Calculated properties

[HSE] wurtzite AlN co-doped with Zn (6.25% of cation sites) and Mo (2.08% of cation sites), zero stress, single Al₄₄Zn₃MoN₄₈ SQS, monodomain state (remark: not checked against measurements): elastic constant C11 = 386 GPa, elastic constant C12 = 139 GPa, elastic constant C13 = 108 GPa, elastic constant C33 = 347 GPa, elastic constant C44 = 113 GPa
[HSE06 ΔSCF on r²SCAN+rVV10 geometries] am-Al₂O₃ with a surface F concentration of 7.2 at./nm², surface Al atom (bonded to F and 4 O, and to O of the adsorbate; 1.7 Å below the adsorbate-free surface's top heavy atom) beside intact adsorbed H2O, adsorption density 0.90 nm⁻² (remark: its lab check passed, but had no case like this; one small patch, and a learned potential made the glass; the surface is metastable, as it has a lower form; its calibration, in a metal, may not carry over; a bond of the surface opens): core-level Al 2p3/2 binding energy (from the vacuum level of the adsorbate-free surface, calibrated to one measured line) = 81.93 eV
[LC-ωPBE-D3(BJ)/SMD//B3LYP-D4 with no outer waters] aqueous conversion of [NiCl3(H2O)3]⁻ (octahedral, triplet) to [NiCl3(H2O)2]⁻ (square pyramidal, triplet), liquid water as the balancing species (remark: not checked against measurements): standard Gibbs energy change at 25 °C = 0.6 kJ/mol
[RPBE//rev-vdW-DF2] reaction IrF6* + Si* → IrF5* + SiF* on Si-terminated IrSi(011) (axes b < a < c) (remark: this method puts whole depositions too far uphill): reaction energy (each species adsorbed separately) = -2.14 eV
[r²SCAN] a-InGaZnO₄, O atom (bonded to 1 In, 1 Ga and 1 Zn; 3.74 Å from the defect) at an O vacancy (charge +2; the missing O was bonded to 1 In and 3 Zn; nearest metals Zn at 2.2 Å, In at 2.2 Å, Zn at 2.4 Å, Zn at 2.5 Å and Zn at 3.3 Å) (remark: not checked against measurements; a learned potential made the glass; without the cell's charged background, about 0.2 eV higher per unit of positive charge; with the core hole its sign may differ): initial-state O 1s binding-energy shift (relative to its element's mean in the defect-free film) = -0.04 eV, initial-state O 1s binding-energy shift (relative to the same atom without the defect) = 0.21 eV
[PBE0-D3(BJ)/SMD//B3LYP-D4 with no outer waters] aqueous conversion of [AsO2(HO2)2]⁻ (distorted tetrahedral, singlet, ligand bound by 2 O, protonated at O ×2) to [As(HO2)2(OH)4]⁻ (octahedral, singlet, ligand bound by 2 O, protonated at O ×2), balanced by liquid water; ligand, in any protonation state: peroxide (remark: not checked against measurements): standard Gibbs energy change at 25 °C = 12.1 kJ/mol
[rev-vdW-DF2] dissociation of adsorbed C₂H₆ into adsorbed C₂H₅ and H on the Al/Sc-terminated Al₃Sc(111) surface (remark: this method missed its lab check): activation barrier from the adsorbed reactant = 1.32 eV, energy of the transition state relative to the gas-phase reactant = 1.02 eV
[ωB97M-V/SMD//B3LYP-D4] hydrolysis of the Sn–O bond in the SnO₂ cluster model Sn(OH)₃-OSn(OH)₃ by H2O in aqueous solution, hydrolyzed in pure water, 4 more waters included explicitly (remark: this method missed its lab check; the metal has fewer neighbors than in many solids, so may react far more easily than its film; the metal may hold too few waters; ωB97M-V's barriers on metals are below measured ones; forms with a further bridge, which can be much lower, were left out): gas-phase electronic part of the Gibbs energy barrier at 25 °C = 11.4 kJ/mol, continuum solvation part of the Gibbs energy barrier at 25 °C = 31.3 kJ/mol, zero-point part of the Gibbs energy barrier at 25 °C = -0.2 kJ/mol, thermal enthalpy part of the Gibbs energy barrier at 25 °C = -2.0 kJ/mol, entropic (-TΔS) part of the Gibbs energy barrier at 25 °C = 3.3 kJ/mol
[r²SCAN ΔSCF on r²SCAN+rVV10 geometries] uncovered (0001) face of cobalt, surface Co atom (bonded to 9 Co, and to N of the adsorbate; 0.2 Å above the adsorbate-free surface's top heavy atom) beside reacted N2O (split into N2 (on Co) and O (on Co)), adsorption density 1.19 nm⁻² (remark: other products may be lower; about the mean of a spin-split line): core-level Co 2p3/2 binding-energy shift (relative to the substrate's own line) = -0.06 eV, initial-state part of the Co 2p3/2 shift (relative to the substrate's own line) = -0.26 eV, final-state (screening) part of the Co 2p3/2 shift (relative to the substrate's own line) = 0.20 eV
[r²SCAN + T-matrix and Boltzmann transport] 3C-SiC (space group F-43m), H on C's site, neutral, 1 unpaired electron, H relaxed off the site (remark: this method missed its lab check; leaves out scattering by the defect's spin or reorientation; may not be converged in the phonon mesh): threshold defect concentration (lowering the lattice thermal conductivity at 300 K by 10%) = 2.3e+18 cm⁻³, threshold defect concentration (lowering the lattice thermal conductivity at 300 K by 50%) = 4.3e+19 cm⁻³
[PBEsol ΔSCF on r²SCAN+rVV10 geometries] uncovered (111) face of iridium, S atom (bonded to 2 H, and to Ir of the surface) of intact adsorbed H2S, adsorption density 0.98 nm⁻² (remark: at best metastable, as a reacted form is lower): core-level S 2p3/2 binding energy (from the Fermi level, calibrated to one measured line) = 163.85 eV
[r²SCAN+rVV10] Ir_3 cluster on the clean AlN(10-10) surface, unreacted with the surface (remark: this method missed its lab check): energy of the heaped or upright form less the flat-lying form = 1.13 eV
[r²SCAN+rVV10] wurtzite-type AlN(0001) capacitor with Nb-terminated NbN(111) electrodes at zero bias, 8 cation planes thick, rock-salt NbN strained to fit the film, abrupt single-domain model, at the interface that the polarization points toward (remark: not checked against measurements; an electrode reconstructed): distance from the film's outermost cations to the electrode's first plane = 2.28 Å, buckling of the electrode's first plane = 0.00 Å, Bader charge of the nearer half of the electrode = 1.42 e/nm², mean Bader charge of the film's outermost N = -2.40 e, greatest height of the film's N beyond its outermost cations = -0.61 Å
[rev-vdW-DF2] dissociation of adsorbed SiF₃I into SiF₂I* and F* on Si-terminated TaSi₂(10-12) (remark: not checked against measurements): reaction energy (each species adsorbed separately) = -0.63 eV
[ωB97X-D3(BJ)] gaseous Mo(CF3)F5⁻, doublet, anion of: pentafluoro(trifluoromethyl)molybdenum: zero-point energy = 0.660 eV
[HISS] an O vacancy near the interface of SiO2 on Si0.75Ge0.25(001) strained to Si, 0.9 Å into the Si0.75Ge0.25 from interface 1, total charge 0, reaction: Si-Si + H2 → Si-H + H-Si (remark: one path at one site in one model; not checked against measurements): reverse barrier = 2.33 eV
[CCSD(T)//ωB97X-D3(BJ)] the gas-phase dissociative electron attachment e⁻ + AlMe2(SH) → AlMe(SH)⁻ + CH3 (remark: not checked against measurements): thermochemical threshold energy at 0 K = 2.03 eV
[ωB97M-V//r²SCAN+rVV10] a-HfF₄, reaction Hf* + 4 F* + HNMe2(g) → Hf vacancy + HfF3(NMe2)(g) + HF(g) at a top Hf atom (originally bonded to 6 F), A = 1.39 nm² per surface cell (remark: r2SCAN+rVV10 missed its lab check on which materials etch; one site of one small amorphous model): overall reaction energy per atom removed = 4.15 eV
[HSE06-D3//r²SCAN+rVV10] pyridine adsorbed on a free monolayer of h-BN, adsorbed as the whole molecule, 0.74 per square nanometre (remark: not checked against measurements): adsorption energy (negative if bound) = -0.47 eV
[r²SCAN+rVV10] a-SiOCN containing 11 at.% H (Si₄₀O₄₀N₁₈C₁₀H₁₄ cell), one Kr atom, at one cell's bottleneck, in a ring of 9 Si, 2 C, 4 N and 3 O atoms, centred 1.82 Å from the nearest atom of the undisturbed glass, closest contact Kr to H 2.44 Å, at the transition state (remark: the glass is a bond-switching model): Bader charge of Kr = 0.02 e, largest displacement of an atom of the glass = 1.48 Å, strain energy of the glass = 0.75 eV
[r²SCAN+rVV10] wurtzite AlN with silicon substituted on 6.25% of cation sites and a compensating cation-vacancy concentration of 2.08% of cation sites, (0001) film, in-plane biaxial strain 0%, a single quasi-random Al₄₄Si₃N₄₈ configuration (remark: not checked against measurements): longitudinal sound speed along c at open circuit = 11.09 km/s
[r²SCAN+rVV10] amorphous SiO₂ with a surface OH concentration of 4.1 × 10¹⁴ cm⁻², etch step (*O)3SiF + HCl(g) + NH3(g) → (*O)2SiClF + *OH + NH3(g) (HCl breaking the Si-O back bond, with NH3 as the proton's relay), at the silicon atom that originally has one 1.58 Å Si-F bond and 1.60, 1.61 and 1.63 Å Si-O bonds, losing the 1.63 Å bond, 1.45 nm² per cell (remark: one patch of a glass that a learned potential made; one site of one small amorphous model; the reference surface relaxed to a lower form; the saddle covers only a later part of the step; the surface is metastable, as it has a lower form): Si-Cl distance at the transition state (a bond that the reaction forms) = 2.11 Å, N-H distance at the transition state (a bond that the reaction forms) = 1.02 Å, O-H distance at the transition state (a bond that the reaction forms) = 1.23 Å, Cl-H distance at the transition state (a bond that the reaction breaks) = 3.38 Å, N-H distance at the transition state (a bond that the reaction breaks) = 1.27 Å, Si-O distance at the transition state (a bond that the reaction breaks) = 2.26 Å
[HSE] hexagonal La₂O₃, substitutional C impurity at the La site (CLa), charge +3, spin 1, about C1 symmetry, nucleus: La with 7 O at 2.32 to 2.70 Å, 2.7 Å from the atom with the most spin (remark: a lower, rearranged state exists; not fully relaxed): net spin on the atom (in its Voronoi cell) = 0.012 electrons, net s spin on the atom (in its PAW sphere) = 0.001 electrons, net p spin on the atom (in its PAW sphere) = 0.010 electrons, net d spin on the atom (in its PAW sphere) = -0.002 electrons, net f spin on the atom (in its PAW sphere) = 0.002 electrons
[r²SCAN] amorphous In-Ga-Zn-O (In:Ga:Zn = 1:1:2), Ga atom (bonded to 5 O; 3.56 Å from the defect) at interstitial H (charge -1; as H on metal; nearest metals Ga at 1.6 Å, Zn at 2.1 Å, Zn at 3.0 Å, In at 3.2 Å and Zn at 3.3 Å) (remark: such values missed their lab check; a learned potential made the glass; usually not the lowest form at this charge; includes a lasting rearrangement of the glass): quadrupole coupling C_Q of ⁷¹Ga = 17.3 MHz, field-gradient asymmetry η = 0.21